Simulation summary

compound & case & theory & remark & total energy relative to the wurtzite structure [meV per formula unit] \\
\hline
AlN in the flat-layer P6_3/mmc-type hexagonal structure (planarity imposed), with Ca on 25% and Zr on 25% of cation sites & stress-free, Al$_{24}$Ca$_{12}$Zr$_{12}$N$_{48}$ SQS supercell, one configuration & DFT-LDA & not checked against measurements & 63.9 \\
rocksalt GaN co-doped with 8.33% Mg on the cation sublattice and 8.33% O on the anion sublattice & stress-free, Ga$_{44}$Mg$_4$N$_{44}$O$_4$ SQS supercell, one configuration & HSE06 on r2SCAN+rVV10 geometries & the same calculation in r2SCAN+rVV10 missed its lab check & 803.5 \\
rock salt-type GaN:Lu (41.7% of cations) & stress-free, Ga$_{28}$Lu$_{20}$N$_{48}$ SQS supercell, one configuration & HSE06 on r2SCAN+rVV10 geometries & the same calculation in r2SCAN+rVV10 missed its lab check & 358.3 \\
sphalerite-structure Ga$_{0.75}$Sc$_{0.25}$N:La (2.08 at.% of cations) & stress-free, Ga$_{35}$Sc$_{12}$LaN$_{48}$ SQS supercell, one configuration & r2SCAN+rVV10 & not checked against measurements & 60.1 \\
AlN:Ga (33.3 cat%), layered hexagonal structure with the layers fixed flat & stress-free, Al$_{32}$Ga$_{16}$N$_{48}$ SQS supercell, one configuration & DFT (PBEsol) & not checked against measurements & 316.0 \\
rock salt-type Al$_{0.75}$Sc$_{0.25}$N:Y (2.08% of cations) & stress-free, Al$_{35}$Sc$_{12}$YN$_{48}$ SQS supercell, one configuration & HSE06 on r2SCAN+rVV10 geometries & the same calculation in r2SCAN+rVV10 missed its lab check & 173.4 \\
Al$_{0.83}$Sc$_{0.17}$N:La (4.17 cat%), layered hexagonal structure with the layers fixed flat & stress-free, Al$_{38}$Sc$_8$La$_2$N$_{48}$ SQS supercell, one configuration & DFT-LDA & not checked against measurements & 156.8 \\
rock salt-type AlN:Sc (41.7% of cations) & stress-free, Al$_{28}$Sc$_{20}$N$_{48}$ SQS supercell, one configuration & DFT (PBEsol) & the same calculation in r2SCAN+rVV10 missed its lab check & 7.6 \\
sphalerite-structure AlN:In (33.3 at.% of cations) & stress-free, Al$_{32}$In$_{16}$N$_{48}$ SQS supercell, one configuration & r2SCAN meta-GGA & not checked against measurements & 19.2 \\
B3-type Al$_{0.67}$Sc$_{0.33}$N:Hf with cation-site occupancies of 6.25% Hf and 2.08% compensating vacancies & stress-free, Al$_{28}$Sc$_{16}$Hf$_3$N$_{48}$ SQS supercell, one configuration & r2SCAN meta-GGA & not checked against measurements & 140.4 \\
zinc blende AlN with Ca on 12.5% of the cation sites and Ti on 12.5% of the cation sites & stress-free, one quasi-random Al36Ca6Ti6N48 cell & DFT-LDA & not checked against measurements & 56.8 \\
planar-constrained layered hexagonal phase of AlN with 8.33% of the cations replaced by Be and 8.33% of the anions by O & stress-free, Al$_{44}$Be$_4$N$_{44}$O$_4$ SQS supercell, one configuration & DFT-LDA & not checked against measurements & 182.4 \\
zinc blende AlN with Ca on 25% of the cation sites and Ta on 12.5% of the cation sites & stress-free, one quasi-random Al30Ca12Ta6N48 cell & r2SCAN+rVV10 & not checked against measurements & 52.9 \\
cubic (zinc blende) GaN with 6.25 cation% substitutional Mg and compensating N vacancies (2.08% of N sites) & stress-free, Ga$_{45}$Mg$_3$N$_{47}$ SQS supercell, one configuration & DFT-LDA & not checked against measurements & 10.6 \\
rock salt-type GaN:Sc (33.3% of cations) & stress-free, Ga$_{32}$Sc$_{16}$N$_{48}$ SQS supercell, one configuration & HSE06 on r2SCAN+rVV10 geometries & the same calculation in r2SCAN+rVV10 missed its lab check & 388.7 \\
calcium and tantalum co-doped GaN, rocksalt phase, at 16.7% and 8.33% of the cation sites, respectively & stress-free, Ga$_{36}$Ca$_8$Ta$_4$N$_{48}$ SQS supercell, one configuration & r2SCAN meta-GGA & the same calculation in r2SCAN+rVV10 missed its lab check & 494.8 \\
zinc blende GaN with Gd on 4.17% of the cation sites & stress-free, one quasi-random Ga46Gd2N48 cell & r2SCAN+rVV10 & not checked against measurements & 19.8 \\
Mg-Si codoped zincblende AlN with 12.5% and 12.5% of the cations replaced, respectively & stress-free, Al$_{36}$Mg$_6$Si$_6$N$_{48}$ SQS supercell, one configuration & DFT (PBEsol) & not checked against measurements & 6.6 \\
calcium and tantalum co-doped AlN, rocksalt phase, at 33.3% and 16.7% of the cation sites, respectively & stress-free, Al$_{24}$Ca$_{16}$Ta$_8$N$_{48}$ SQS supercell, one configuration & DFT-LDA & the same calculation in r2SCAN+rVV10 missed its lab check & -7.5 \\
zinc and tantalum co-doped GaN, rocksalt phase, at 4.17% and 2.08% of the cation sites, respectively & stress-free, Ga$_{45}$Zn$_2$TaN$_{48}$ SQS supercell, one configuration & r2SCAN+rVV10 & this method missed its lab check & 830.4 \\
sphalerite-structure Ga$_{0.75}$Sc$_{0.25}$N:Lu (16.7 at.% of cations) & stress-free, Ga$_{28}$Sc$_{12}$Lu$_8$N$_{48}$ SQS supercell, one configuration & DFT (PBEsol) & not checked against measurements & 67.1 \\
AlN in the flat-layer P6_3/mmc-type hexagonal structure (planarity imposed), with Ca on 4.17% and Si on 4.17% of cation sites & stress-free, Al$_{44}$Ca$_2$Si$_2$N$_{48}$ SQS supercell, one configuration & DFT-LDA & not checked against measurements & 199.7 \\
rock salt GaN with Ca on 12.5% of the cation sites and compensating vacancies on 4.17% of the N sites & stress-free, one quasi-random Ga42Ca6N46 cell & HSE06 on r2SCAN+rVV10 geometries & the same calculation in r2SCAN+rVV10 missed its lab check & 585.9 \\
planar-constrained layered hexagonal phase of AlN with 4.17% of the cations replaced by Be and 4.17% of the anions by O & stress-free, Al$_{46}$Be$_2$N$_{46}$O$_2$ SQS supercell, one configuration & DFT-LDA & not checked against measurements & 186.4 \\